First-principles data

Compound	System	Functional	Remark	Result
a 5-layer stack of WSe2 in AbA BcB CbC BcB CbC stacking	sites lettered from the bottom, anions in capitals	optB86b-vdW	not checked against measurements	lattice constant (fixed at the monolayer value) 3.297 angstrom; layer-layer binding energy per vdW interface 25.28 meV/Å²; potential step ΔV (upper minus lower vacuum) -50.8 mV; out-of-plane polarization P_2D (positive upward) -0.450 pC/m
asymmetric 40.5° grain boundary (5 -14 3)/(-5 -13 6) (Σ23) in CsCl-type OsAl	-	PBEsol + SOC + Landauer transport	the same calculation in r2SCAN missed its lab check on pure metals' clean boundaries; a lower structure may exist; a form of nearly equal energy has another resistance	ASR (area-specific resistance) 1.43 fΩ m²; mean probability of electron backscattering into the (5 1̄4 3) grain for incidence from that grain 63.7 %; mean probability of electron backscattering into the (5̄ 1̄3 6) grain for incidence from that grain 64.0 %; ballistic Landauer conductance per unit area 0.4455 ×10¹⁵ S/m²
free-standing ZrO₂ slab (parent phase: polar orthorhombic Pca21, orientation: (011), cation layers: 8)	P ∥ c, 1 HF(ads) per face, 38 Å² cell	r²SCAN+rVV10	not checked against measurements; it may have no barrier to the lower form; only metastable	vertical distance from cation layer 7 to cation layer 8, counted from the surface with positive bound charge 1.591 angstrom
H2O adsorbed on hydroxylated bixbyite Y2O3(111), with 3.1 bridging OH per nm²	coverage 0.52 per nm², intact	RPA@PBEsol//r²SCAN+rVV10	not checked against measurements; at best metastable, as a reacted form is lower in r2SCAN+rVV10; a bond of the surface opens	electronic adsorption energy ΔE_ads, exothermic negative -0.92 eV
low-density amorphous InGaZnO₄ (5.24 g/cm³)	H atom (neighbours Zn at 1.62 Å (which has 4 O), In at 2.23 Å (4 O); nearest O at 2.76 and 2.97 Å) at an O vacancy holding one H (charge 0; as H on metal; the missing O was bonded to 1 In, 1 Ga and 1 Zn; nearest metals Zn at 1.9 Å, In at 2.3 Å, Ga at 3.2 Å, In at 3.7 Å and In at 3.8 Å)	DFT (r2SCAN)	not checked against measurements; a learned potential made the glass; it may ionize in a larger cell; this form is never the stable one in HSE06	Fermi contact term of the ¹H hyperfine interaction 27.1 MHz; ¹H HFCC (smallest-magnitude principal component) 26.6 MHz; intermediate-magnitude principal value of the ¹H hyperfine tensor 26.7 MHz; ¹H hyperfine interaction along the principal axis of strongest coupling 27.9 MHz
gas-phase dissociative ionization e⁻ + Ga(OMe)3 → Ga(OMe)2 + OCH3⁺ (rearranged) + 2 e⁻	-	r²SCAN-D4//ωB97X-D3(BJ)	not checked against measurements	thermodynamic threshold (T = 0 K) 10.84 eV
the gas-phase dissociation WO2Me2 → W(O)Me2 + O	-	PBE0-D3(BJ)//ωB97X-D3(BJ)	not checked against measurements; a ground state's spin is unsure	bond cleavage energy at 0 K 7.53 eV
monoclinic HfO₂	Au-for-Hf substitution (Au_Hf), net spin moment: 1 μB for charge -4, 0 μB for charge -5	hybrid DFT (HSE06)	it has rearranged away from the named sites; one charge is never the lowest (negative U); an unsure charge correction; such energies were too low in their lab check	vertical photoionisation energy for electron release from charge state -5 2.67 eV